With r²SCAN, we obtain for an O vacancy with added H and F near the interface of monoclinic HfO2(001) on amorphous SiO2 (at a depth of 0.7 Å in monoclinic HfO<sub>2</sub> from interface 1) (remark: one site in one model; shallow levels aren't counted) a favored charge state at E<sub>F</sub> = E<sub>V</sub> of monoclinic HfO<sub>2</sub> of 2 e and a stable charge with the Fermi level at the CBM of monoclinic HfO<sub>2</sub> of 0.00 e.